Simulation summary

Crystal, Case, Theory, Remark, Hf 4f7/2 binding energy shift relative to the substrate peak [eV]
bare monoclinic HfO2(001), "surface Hf atom (bonded to 6 O, and to F of the adsorbate; 1.2 Å below the adsorbate-free surface's top heavy atom) beside intact adsorbed BF3, coverage 0.95 per nm²", PBEsol ΔSCF on r²SCAN+rVV10 geometries, "its lab check passed, but had no case like this; the surface is metastable, as it has a lower form; partly dissociated, with a bond stretched by over 18%; at best metastable, as a reacted form is lower; a bond of the surface opens; less sure for a transition metal in a compound", 0.17